DFT results

| crystal | space group | system | theory | result |
|---|---|---|---|---|
| Mg3STe2 | #164 | +2% equibiaxial strain in (10-10) | PBEsol | total energy per atom referenced to zero strain 6.186 meV/atom; average of the two in-plane principal stresses (tension taken as positive) 2.104 GPa |
| WMoS4 | P-6m2 | -3% uniaxial strain along [11-20] | r²SCAN+rVV10 | total energy per atom referenced to zero strain 12.79 meV/atom; applied uniaxial stress (σ > 0 for tension) -7.728 GPa |